Formula, Space group, System, Functional, Remark, Result
MgSnS2, R-3m, under 2 GPa pressure, SevenNet-0 (machine-learned potential), without LO-TO splitting, top optical phonon 318 cm-1
CaAg2S2, I4/mmm, -, GGA-PBEsol, without LO-TO splitting, top optical phonon 276 cm-1
VGa, Cmcm, -, HSE06 hybrid DFT, without LO-TO splitting, top optical phonon 324 cm-1
HgAlSI, P3m1, -, rVV10, -, energy of formation -0.76 eV/atom